We ran r2SCAN+rVV10 on one scandium atom on an unsupported GaS monolayer with one sulfur vacancy on the upper side (at the transition state for passing through) and found that its out-of-plane position relative to the sheet center plane is -0.75 angstrom, its net Bader charge of Sc is 1.53 e, its Hirshfeld moment on Sc is 0.17 μ_B, its M_tot is 1 μ_B, its minimum Sc–S distance is 2.51 angstrom and its minimum Sc–Ga distance is 2.59 angstrom.
When one gold atom on an unsupported InSe monolayer with one selenium vacancy on the upper side (where it lands from below) is calculated with r2SCAN+rVV10 (remark: this method missed its lab check), the out-of-plane position relative to the sheet center plane is -4.32 angstrom.
When single Cr atom on S-deficient freestanding monolayer 1H-NbS2, one S atom removed from the top surface (where it lands from above) is calculated with rev-vdW-DF2 (remark: the same calculation in r2SCAN+rVV10 missed its lab check), the out-of-plane position relative to the sheet center plane is 2.09 angstrom.
We ran rev-vdW-DF2 on Ti adatom on free-standing O-doped 1H-TaS2 monolayer (one upper-face S replaced by O) (where it lands from above) (remark: the same calculation in r2SCAN+rVV10 missed its lab check) and found that its out-of-plane position relative to the sheet center plane is 2.11 angstrom.
We ran r2SCAN+rVV10 on one Ta atom on free-standing monolayer 1T-HfSe2 with one Se vacancy in the upper face (where it lands from below) (remark: this method missed its lab check) and found that its out-of-plane position relative to the sheet center plane is -1.95 angstrom.
When one gallium atom on an unsupported GaSe monolayer with one selenium vacancy on the upper side (at the transition state for passing through) is calculated with r2SCAN+rVV10, the out-of-plane position relative to the sheet center plane is -3.05 angstrom, the net Bader charge of Ga is 0.52 e, the Hirshfeld moment on Ga is 0.10 μ_B, the M_tot is 1 μ_B, the minimum Ga–Se distance is 2.28 angstrom and the shortest Ga-Ga distance is 2.43 angstrom.
When single In atom on suspended single-layer 1T-HfS2 with one V_S in the top face (where it lands from below) is calculated with r2SCAN+rVV10 (remark: this method missed its lab check), the out-of-plane position relative to the sheet center plane is -3.42 angstrom.
When one Mo atom on free-standing monolayer 1H-WS2 with O in place of one S of the upper face (at the transition state for passing through) is calculated with r2SCAN+rVV10, the out-of-plane position relative to the sheet center plane is 0.29 angstrom, the net Bader charge of Mo is 1.07 e, the Hirshfeld moment on Mo is 0.22 μ_B, the M_tot is 0 μ_B, the minimum Mo–O distance is 2.14 angstrom and the minimum Mo–S distance is 2.32 angstrom.